DFT results

Task: estimate the HSE03 result for the (10-10) facet of ZrPo (#194) (16.3 Å thin film).
Answer: D(E) averaged from about 0.2 eV below to about 0.2 eV above EF 0.540 states/eV per atom

Task: estimate the r2SCAN+SOC result for the (110) facet of TiTaIr2 (#123) (4.1 Å thin film).
Answer: D(E) averaged from about 0.2 eV below to about 0.2 eV above EF 1.016 states/eV per atom

Task: estimate the r2SCAN+D3(BJ)-ATM result for the (110) facet of Sc2PdAg (#123) (7.0 Å thin film) (remark: doubtful: the k-mesh, or the interpolation on it, may be too coarse).
Answer: D(E) averaged from about 0.2 eV below to about 0.2 eV above EF 0.809 states/eV per atom

Q: What does r²SCAN give for the (100) surface of YTaAl (P4/nmm) (6.1 Å film)?
A: The D(E) averaged from about 0.2 eV below to about 0.2 eV above EF is 1.317 states/eV per atom.

Q: What does vdW-DF2 give for the (110) facet of ordered NbW0.8Mo0.2 (#123) (4.5 Å thin film) (remark: doubtful)?
A: The D(E) averaged from about 0.2 eV below to about 0.2 eV above EF is 1.519 states/eV per atom.

Q: What does HSE06 give for the (10-10) surface of CoPdSb2 (P-3m1) (13.7 Å film)?
A: The D(E) averaged from about 0.2 eV below to about 0.2 eV above EF is 0.451 states/eV per atom.

Task: estimate the r²SCAN result for the (110) facet of Pd5Ag4Zn (#123) (8.0 Å thin film) (remark: doubtful).
Answer: D(E) averaged from about 0.2 eV below to about 0.2 eV above EF 0.361 states/eV per atom

Task: estimate the HSE06 result for the (110) facet of PtPdCu2 (#225) (6.3 Å thin film) (remark: doubtful).
Answer: D(E) averaged from about 0.2 eV below to about 0.2 eV above EF 0.531 states/eV per atom

Q: What does r²SCAN give for a (110) slab of TaNbVW (~11 Å thick, outermost Nb replaced by Hf)?
A: The D(E) averaged from about 0.2 eV below to about 0.2 eV above EF is 1.294 states/eV per atom.

Task: estimate the HSE06 result for the (11-20) facet of NiCo2Ge2 (#187) (3.9 Å thin film) (remark: not the ground state).
Answer: D(E) averaged from about 0.2 eV below to about 0.2 eV above EF 0.167 states/eV per atom and largest atomic spin magnetic moment 1.994 Bohr magnetons

Task: estimate the r²SCAN result for the (100) facet of MoCoGa (#107) (11.0 Å thin film).
Answer: D(E) averaged from about 0.2 eV below to about 0.2 eV above EF 0.573 states/eV per atom, spin polarization near the Fermi level -2.12 % and largest atomic spin magnetic moment 1.668 Bohr magnetons

Task: estimate the r²SCAN result for the (100) facet of Y3IrO (#63) (7.3 Å thin film).
Answer: D(E) averaged from about 0.2 eV below to about 0.2 eV above EF 0.577 states/eV per atom

Task: estimate the HSE06 result for ordered Hf0.75Zr0.25C (#123).
Answer: D(E) averaged from about 0.2 eV below to about 0.2 eV above EF 0.101 states/eV per atom

Task: estimate the r²SCAN result for Hf2RuSi2 (P4/mbm).
Answer: D(E) averaged from about 0.2 eV below to about 0.2 eV above EF 0.320 states/eV per atom

Task: estimate the TM result for the (001) surface of NbPtGe (Pnma) (15.0 Å film).
Answer: D(E) averaged from about 0.2 eV below to about 0.2 eV above EF 0.627 states/eV per atom

Q: What does r²SCAN give for Ru2Ir2Co (#160)?
A: The D(E) averaged from about 0.2 eV below to about 0.2 eV above EF is 0.941 states/eV per atom, the spin polarization near the Fermi level is -12.09 % and the largest atomic spin magnetic moment is 1.996 Bohr magnetons.